Calculated properties

Calculations on BeZnTe2 in Pmc21 with DFT (PBEsol) yield an incompressibility of 55 GPa.

Calculations on C54-TiSi<sub>2</sub> (under biaxial strain of -1.6% in the (100) plane) with DFT (r2SCAN) yield an electron-phonon coupling parameter of 0.277 and an electronic mean free path at T = 300 K of 13.71 nm.

Calculations on Nd<sub>2</sub>AuZnSi<sub>2</sub> in P-6m2 (pressurized to 2 GPa) with DFT (PBEsol) yield a total magnetic moment per atom of 1.19 Bohr magnetons per atom.

With DFT (PBEsol), we obtain for CdPbBi2 in I-42d a computed band-gap energy of 0.00 eV.

With WC, we obtain for AuCoP in F-43m a D(E) averaged from about 0.2 eV below to about 0.2 eV above E<sub>F</sub> of 0.591 states/eV per atom, an average v<sub>F</sub> of 4.500 10⁵ m/s, a spin polarization near E<sub>F</sub> of -2.48 % and a largest local magnetic moment (spin contribution) of 1.146 μB.

With PET-OMAD-S (machine-learned potential), we obtain for HfV<sub>3</sub>C<sub>4</sub> in Pm-3m a lowest Γ-point phonon frequency excluding acoustic modes (imaginary reported as negative) of 155.7 cm⁻¹.

With vdW-DF3-opt2, we obtain for Zr<sub>5</sub>Nb<sub>3</sub>Pd<sub>2</sub> in Amm2 (remark: doubtful: the cell and its end members may not have kept one structure) an alloy formation enthalpy from the Fmmm parent compounds Nb<sub>4</sub>Pd and Zr<sub>4</sub>Pd of 97.72 meV/atom.

With GW (G0W0 from PBE), we obtain for ScZnRhO<sub>4</sub> in Imma ((100) biaxial strain, ε<sub>∥</sub> = +1.5%, ε<sub>⊥</sub> = 0) a computed band-gap energy of 1.74 eV.

With SOGGA11, we obtain for ordered Sr<sub>0.8</sub>Ba<sub>0.2</sub>S in I4/mmm an electron band mass of 0.46 mₑ.

With hybrid DFT (HSE06), we obtain for Hf<sub>4</sub>N in Cmmm (same cell size and shape as Ti<sub>4</sub>N) a lowest Γ-point phonon frequency excluding acoustic modes (imaginary reported as negative) of -35.93 cm⁻¹.

With HISS, we obtain for Nb<sub>2</sub>W<sub>3</sub>Mo<sub>4</sub> in P-3m1 (under biaxial strain of +0.5% in the (0001) plane) a cell volume per atom of 16.0 Å3/atom.

With DFT (PBEsol), we obtain for L12 Ti<sub>3</sub>Al in Pm-3m (remark: without LO-TO splitting) a highest-frequency Γ mode without LO–TO splitting of 303 cm⁻¹.

With PET-MAD-S 1.6+D3(BJ) (machine-learned potential), we obtain for BaMgNF in P4/nmm a shear modulus (VRH average) of 33.69 GPa, a modulus of elasticity (Hill average) of 86.61 GPa, a C<sub>11</sub> of 140.5 GPa, a C<sub>12</sub> of 20.92 GPa, a C<sub>13</sub> of 38.60 GPa and a C<sub>33</sub> of 128.2 GPa.

With DFT (PBEsol), we obtain for BeZnSe<sub>2</sub> in Cm a heat of formation of -0.72 eV atom⁻¹.

With r2SCAN+D3(BJ), we obtain for BaGaNbO5 in C2/c a mean high-frequency relative permittivity of 4.308 and a long-wavelength refractive index n<sub>∞</sub> averaged over polarisation directions of 2.075.

Calculations on Ca<sub>2</sub>VAsO<sub>7</sub> in Cm (-0.5% [100] uniaxial strain) with DFT (r2SCAN) yield a cell volume per atom of 14.5 Å3/atom.